Calculated properties

Task: estimate the HSE06 hybrid DFT result for germanium disulphide (I-42d, No. 122) (uniaxial strain ∥ [001]: +1.5%).
Answer: calculated smallest direct gap 3.862 eV, energy relative to the unstrained cell 0.331 meV/atom and uniaxial stress, positive in tension 0.298 GPa